Computed values

amorphous Hf0.5Zr0.5O2 on amorphous SiO2, Zr atom (bonded to 6 O at 2.03 to 2.49 Å; 3.9 Å from the defect's centre; 6.0 Å into the amorphous Hf0.5Zr0.5O2 from the interface) at interstitial H (charge +2; spin moment 1 μB; 5.0 Å into the amorphous Hf0.5Zr0.5O2 from the interface) in a stack by r2SCAN ΔSCF on HSE06 geometries (remark: atoms' shifts narrowly missed their lab check; one small model of the interface; the mean of any spin-split line) -> Zr 3d core-electron binding energy shift (ΔCEBE), zeroed at the interior average of the amorphous Hf0.5Zr0.5O2 film without the defect 0.48 eV